Crystal & Space group & System & Method & Result \\
\hline
ThAl3 & P63/mmc & (10-10) surface & r²SCAN & work function 3.09 eV \\
Zn2SnSiP4 & I-4 & - & r²SCAN & formation energy -0.33 eV/atom \\